First-principles data

## amorphous oxide of In and Ga in the atomic ratio 2:1, Ga atom (bonded to 4 O; 3.82 Å from the defect) at interstitial H (charge -1; as H on metal; nearest metals In at 1.9 Å, In at 2.0 Å, In at 2.3 Å, Ga at 3.2 Å and In at 3.3 Å)
r2SCAN meta-GGA results
remark: such values missed their lab check; a learned potential made the glass; usually not the lowest form at this charge
⁷¹Ga NMR quadrupolar coupling parameter C_Q: 12.6 MHz
asymmetry η_Q of the quadrupole coupling tensor: 0.69

## N at the Σ17 (410) symmetric tilt grain boundary about [001] in fcc Cu, at interstitial sites, 3.79 atoms nm⁻² of solute
PBEsol + Landauer transport results
remark: the same calculation in r2SCAN missed its lab check on pure metals' clean boundaries; may not be converged
impurity-induced excess boundary resistance (resistance × area): 0.504 fΩ m²
specific resistance (resistance × area): 0.632 fΩ m²
1 − T̄ (T̄ = mean electron transmission probability): 41.9 %
Landauer conductance divided by cross-sectional area: 0.6626 ×10¹⁵ S/m²

## oxidation of edge-site Si(OH)-H at its Si-H bond on a Si₁₀ cage cluster capped with H (a model of the silicon (100) surface) by H₂O₂ in the presence of HCl in water, stepwise oxidation mechanism, with 3 additional explicit waters, etchant as a preformed complex at 1 M
ωB97M-V/C-PCM//B3LYP-D4 results
remark: this method missed its lab check
ΔG of the reactant complex vs. separated reactants (25 °C): 29.1 kJ/mol
ΔG‡(TS1) vs. separated reactants (Si–O formation + H transfer, 25 °C): 43.3 kJ/mol
G(first intermediate, adduct) − G(separated reactants) at 25 °C: 29.6 kJ/mol
free energy of intermediate 2 (an adduct) with respect to the isolated reactants at 25 °C: 42.7 kJ/mol
Gibbs energy of the third transition state relative to the separated reactants (H-O forms, Si-H breaks, O-O breaks and 2 H transfers, 25 °C): 109.4 kJ/mol
ΔG of the product complex vs. separated reactants (25 °C): -431.5 kJ/mol

## alpha-Ga₂O₃ (space group R3̄c), substitutional arsenic on the oxygen site, q = +5, As relaxed off-site to a vacancy–interstitial-like geometry, no electron–phonon scattering, defect density 1e20 cm⁻³, isotropic average
r2SCAN + T-matrix and Boltzmann transport results
remark: this method missed its lab check on dopants that give free carriers; the defect's scattering is probably a little low; rough, as a distortion around the defect is nearly unstable
lattice thermal conductivity suppression (1 − κ_L/κ_L,0) at 300 K: 46 %
additional thermal resistivity at 300 K: 51 m K/kW

## hexagonal wurtzite ZnO(0001) surface hydroxylated with 5.6 bridge-bonded OH per nm², reaction O-H* + AlMe2(OiPr) → O-AlMe(OiPr)* + CH4 (first ligand exchange), 1.08 nm² supercell
transition-state theory on RPBE//r2SCAN+rVV10 results
remark: r2SCAN+rVV10 missed its lab check on barriers; the polar slab has an unscreened field; this method's largest rise lies between other states
lg(k/s⁻¹), intermediate → TS, at 100 °C: 0.1
lg(k/s⁻¹), intermediate → TS, at 200 °C: 2.8
lg(k/s⁻¹), intermediate → TS, at 300 °C: 4.5
lg(k/s⁻¹), intermediate → TS, at 400 °C: 5.7

## bare hexagonal La2O3(0001), N atom (bonded to 2 C and Si, and to La of the surface) of intact adsorbed SiMe3(NMe2), coverage 0.83 per nm²
PBEsol ΔSCF on r2SCAN+rVV10 geometries results
remark: its lab check passed, but had no case like this; a little less sure, as it converged slowly
E_B(N 1s) (adsorbate-free surface E_vac = 0, calibrated to one experimental line): 403.64 eV

## amorphous phase of In-Ga-Zn-O with 1:3:2 cation stoichiometry, Zn atom (with a share of the trapped electrons; neighbours O at 1.99, 2.00 and 2.11 Å; nearest metal Ga at 2.37 Å; 1.74 Å from the defect) at an O vacancy holding one H (charge -1; as H on metal; the missing O was bonded to 2 Ga and 1 Zn; nearest metals Ga at 1.6 Å, Zn at 1.7 Å, Ga at 1.9 Å, Ga at 2.9 Å and Zn at 3.4 Å)
LAK ΔSCF on r2SCAN geometries results
remark: not checked against measurements; a learned potential made the glass; it may ionize in a larger cell; metals trap two of the electrons, and in HSE06 such forms are almost never as stable as charge +1; without the cell's charged background, about 0.2 eV higher per unit of positive charge
E_B(Zn 2p) − ⟨E_B(Zn 2p, defect-free film)⟩: -0.46 eV

## amorphous SiO2 with 4.1 F per nm², ligand transfer F* + Zn(CH3)2 → CH3* + ZnF(CH3), which hands CH3 to a top Si atom (originally bonded to 3 O and 1 F), 1.45 nm² cell
r2SCAN+rVV10 results
remark: this method missed its lab check on barriers; one patch of a glass that a learned potential made; the surface is metastable, as it has a lower form
barrier height measured from the adsorbed state: 1.50 eV
transition state energy with respect to the separated reactants: 1.09 eV
reverse barrier height referenced to the adsorbed products: 1.29 eV
overall activation energy with desorption included, taken as the largest climb from any state to a later one: 1.50 eV

## amorphous phase of In-Ga-Zn-O with 1:1:4 cation stoichiometry, Zn atom (bonded to 4 O; 3.31 Å from the defect) at an O vacancy holding one H (charge -1; as H on metal; the missing O was bonded to 1 In and 2 Zn; nearest metals Zn at 1.6 Å, Zn at 1.8 Å, In at 1.8 Å, Zn at 2.8 Å and In at 2.9 Å)
r2SCAN meta-GGA results
remark: such values missed their lab check; a learned potential made the glass; metals trap two of the electrons, and in HSE06 such forms are almost never as stable as charge +1
zinc-67 quadrupolar coupling C_Q: -23.4 MHz
asymmetry η_Q of the quadrupole coupling tensor: 0.80

## amorphous oxide of Ga and Zn in the atomic ratio 2:1, O atom (bonded to 2 Ga and 1 Zn; 3.05 Å from the defect) at an O vacancy (charge 0; the missing O was bonded to 3 Ga; nearest metals Ga at 1.4 Å, Ga at 1.6 Å, Ga at 2.0 Å, Zn at 3.4 Å and Ga at 3.5 Å)
r2SCAN meta-GGA results
remark: such values missed their lab check; a learned potential made the glass
oxygen-17 quadrupolar coupling C_Q: 5.41 MHz
asymmetry η_Q of the quadrupole coupling tensor: 0.25

## indium interstitial in amorphous La₂Si₂O₇, q = +1, mean over supercells
PBEsol on r2SCAN geometries results
remark: not checked against measurements; a learned potential made the glass; a lower path may be missing
activation barrier for moving 10 Å from the ground-state site: 2.24 eV

## reactant adduct in the vapor-phase ligand-exchange step TaH₂F₃ + AlH₃ → TaH₃F₂ + AlH₂F, spin multiplicity 1
ωB97X-D3(BJ) results
distance between the Al and F atoms that become bonded in the reaction: 3.27 Å
Mayer bond index of the Al-F bond that the reaction creates: 0.00

## the gas-phase protolysis Nb(N(CH3)2)5 + CH3CH(CH3)OH → Nb(CH3CH(CH3)O)(N(CH3)2)4 + HN(CH3)2
transition-state theory with Eckart tunneling on PW6B95-D3(BJ)//ωB97X-D3(BJ) results
remark: the same calculation in ωB97M-V missed its lab check on rates; overstated, as the saddle lies below the reactants
log₁₀[k_∞(100 °C)/(cm³ molec⁻¹ s⁻¹)]: -15.3
log₁₀[k_∞(200 °C)/(cm³ molec⁻¹ s⁻¹)]: -15.7
log₁₀[k_∞(300 °C)/(cm³ molec⁻¹ s⁻¹)]: -15.9
log₁₀[k_∞(400 °C)/(cm³ molec⁻¹ s⁻¹)]: -16.0

## reactant complex of the gas-phase reaction MoOCl4 + Si(OH)3(Si(OH)3) → MoO(Si(OH)3)Cl3 + SiCl(OH)3, singlet; second reactant: a molecular model of an oxygen vacancy, which is an Si-Si bond; surface modeled: silica
ωB97X-D3(BJ) results
interatomic distance R(Mo-Cl) for the bond cleaved during the reaction: 2.31 Å
molybdenum-chlorine bond order from Mayer analysis for the bond that the reaction breaks: 1.02
length of the Si-Si bond cleaved in the reaction: 2.32 Å
Mayer bond order of the silicon–silicon bond that breaks during the reaction: 0.88
distance between the Mo and Si atoms that become bonded in the reaction: 3.73 Å
Mayer bond index of the Mo-Si bond that the reaction creates: 0.00

## Mn diffusion along the Σ3 (111)[1-10] symmetric tilt grain boundary in bcc Mo
DFT (PBEsol) results
remark: the same calculation in r2SCAN missed its lab check
Q = E_f + E_m along [11̄0] (E_f = 0 if no defect must form): 2.47 eV
Q = E_f + E_m along [112̄] (E_f = 0 if no defect must form): 2.47 eV
minimum activation energy over directions, referenced to bulk diffusion: -1.55 eV
effective boundary activation energy with segregation, Q_gb + E_seg, minus the bulk activation energy (lowest-Q direction): -2.68 eV

## the reaction Ni(CO)4(g) + 2 Si2H6(g) → NiSi2(s) + 4 CO(g) + 2 H2(g) + 2 SiH4(g)
RPBE//rev-vdW-DF2 results
remark: this method missed its lab check, putting depositions too far uphill
reaction energy (electronic): 1.46 eV
free energy of reaction, ΔG_r, at 200 °C and a partial pressure of 1 bar for each gas: -1.65 eV
free energy of reaction, ΔG_r, at 300 °C and a partial pressure of 1 bar for each gas: -2.23 eV
free energy of reaction, ΔG_r, at 400 °C and a partial pressure of 1 bar for each gas: -2.81 eV